We ran r2SCAN+rVV10 on the etch step SOCl2(g) → Cl (on 1 Hf) + SOCl (on 1 Hf and 1 O), with the surface's O-Hf formed, and Hf-O parted (SOCl2 breaking its S-Cl bond) on a-HfO₂ surface, no adsorbates (lateral cell area of 1.19 nm²) (remark: one patch of a glass that a learned potential made) and found that its r(Cl-S) at the TS, bond broken is 2.35 Å and its lower bound on the imaginary frequency of the first-order saddle point is 72 cm⁻¹.